First-principles data

gaseous SnEtCl3, name: trichloro(ethyl)tin; PBE0-D3(BJ)//ωB97X-D3(BJ) (remark: not checked against measurements); vertical IP 10.43 eV; IP_ad 9.70 eV; vertical EA 0.37 eV; adiabatic electron affinity (AEA) 1.79 eV; vertical electron detachment energy of the anion 3.11 eV
borophosphosilicate glass with three B and two P to 14 Si (modelled as Si28B6P4O75), reaction Si-O + HF → Si-F + H-O of one molecule with one Si-O bond, at one 1.62 Å bond picked as typical, with the attacked Si bonded to 4 O, and the leaving O to 2 Si at an angle of 143° to the bond; PBE0-D3(BJ) on r²SCAN+rVV10 geometries (remark: not checked against measurements; the glass is a bond-switching model); pre-reactive complex energy relative to the separated reactants (free molecule and empty glass) -0.17 eV
C96H54 model of a-C:H at 36 at% H, one NO molecule, most favorable site in one cell, center to nearest glass atom 2.25 Å before insertion, shortest contact after insertion 2.31 Å for O–H; rev-vdW-DF2 on r²SCAN+rVV10 geometries (remark: not checked against measurements; the glass is a bond-switching model; the search can miss sites where the gas takes an electron or reacts); energy of solution from the gas phase (negative if energetically favourable) -0.28 eV
gas-phase reaction InH2(NiPr2) → InH2(NHiPr) + propene; transition-state theory on ωB97M(2)//PBE0-D3(BJ) (remark: not checked against measurements); log10 k∞ (s⁻¹) at 200 °C -16.2; log10 k∞ (s⁻¹) at 300 °C -11.0; log10 k∞ (s⁻¹) at 400 °C -7.3
cubic BN (space group F-43m), P_N at the ISF on the (111) plane, q = 0; PBEsol on r²SCAN geometries (remark: not checked against measurements); ΔE_seg (site adjacent to the fault plane, nearest position, negative = segregation favored) -0.170 eV
an isolated pair of neutral Y and Te atoms, lowest electronic state found; scalar-relativistic r²SCAN; HOMO level at 1.4 Å separation -3.26 eV; HOMO level at 1.5 Å separation -3.50 eV; HOMO level at 1.6 Å separation -3.29 eV; HOMO level at 1.8 Å separation -3.92 eV; HOMO level at 2 Å separation -3.86 eV; HOMO level at 2.2 Å separation -3.98 eV
Co native oxide surface model: wurtzite CoO(0001), 5.7 OH/nm², all bridging, MoCl5 adsorbed, lateral cell area: 1.40 nm²; rev-vdW-DF2//r²SCAN+rVV10 (remark: not checked against measurements; includes a rearrangement of the surface; this method nearly closes the oxide's gap); non-dissociative adsorption energy (negative if bound) -4.07 eV
single gas-phase pair of neutral Ti and Au atoms, lowest electronic state found, relative to the separated-atom limit; scalar-relativistic r²SCAN (remark: not checked against measurements; r2SCAN's free Ti atom has a configuration that isn't the lowest in CCSD(T)); interaction potential at an internuclear distance of 1 Å 155.1 eV; interaction potential at an internuclear distance of 1.1 Å 97.12 eV; interaction potential at an internuclear distance of 1.2 Å 61.16 eV; interaction potential at an internuclear distance of 1.3 Å 38.67 eV; interaction potential at an internuclear distance of 1.4 Å 24.14 eV; interaction potential at an internuclear distance of 1.5 Å 14.82 eV
the reaction MoO2Br2* → MoOBr2* + O* on Si-terminated Mo3Si(110); harmonic transition-state theory on RPBE//rev-vdW-DF2 (remark: it probably has a faster way to split); 200 °C forward rate constant, log10(k/s⁻¹) 5.9; 300 °C forward rate constant, log10(k/s⁻¹) 7.2; 400 °C forward rate constant, log10(k/s⁻¹) 8.1; log10 of the reverse rate constant in s⁻¹ at 300 °C, per site at unit coverages 6.6; common logarithm of the reaction probability per molecule striking the surface from the gas at 300 °C -0.5
the reaction MoO2Cl2* + H* → MoO2Cl* + HCl* on Mo(110) precovered with 10.7 H per nm², 1.12 nm² cell; optB88-vdW//rev-vdW-DF2 (remark: the same calculation in rev-vdW-DF2 missed its lab check on clean surfaces' barriers; the layer rearranges into a higher form than its reference, and a lower one may exist; it may split as it lands; only an estimate, as no saddle converged); Ea relative to separately adsorbed reactants 2.13 eV
α-cristobalite SiO2(101) with 4.9 single silanols per nm², reaction O-MoCl4* + H2S → O-MoCl3(SH)* + HCl (co-reactant's ligand exchange; following O-H* + MoCl5 → O-MoCl4* + HCl; the grafted Mo is bonded to one O of the surface), 1.63 nm² cell; HSE06-D3(BJ)//r²SCAN+rVV10 with a CCSD(T) cluster correction (remark: not checked against measurements); pre-reaction adsorption energy, negative when bound -0.70 eV; reaction energy from separated reactants to separated products -0.02 eV; reaction energy from separated reactants to adsorbed products, before desorption -0.48 eV; energy needed to release the adsorbed product into the gas phase 0.46 eV
low-density a-InGaZnO4 (ρ = 5.24 g/cm³), O atom (bonded to 1 In, 1 Ga and 1 Zn; 3.90 Å from the defect) at interstitial H (charge +1; as a hydroxyl; nearest metals Ga at 2.4 Å, Zn at 2.5 Å, In at 2.9 Å, Zn at 2.9 Å and Zn at 3.0 Å); LAK on r²SCAN geometries (remark: such values missed their lab check; a learned potential made the glass; includes a lasting rearrangement of the glass); electric quadrupole coupling constant C_Q of the O-17 nucleus 2.87 MHz